DFT results

PaHSeCl (space group R3m, No. 160)
functional: r2SCAN+rVV10
real part of the relative permittivity at 633 nm: 6.5
dielectric loss factor ε″ at 633 nm wavelength: 0.13

mercury manganese chloride HgMn5Cl12 (space group C2/m, No. 12)
functional: r2SCAN+U+rVV10
Curie temperature: 8.8 K
mean-field estimate of the ordering temperature: 17 K
Curie–Weiss temperature: 14 K
bandwidth of spin-wave excitations: 3.3 meV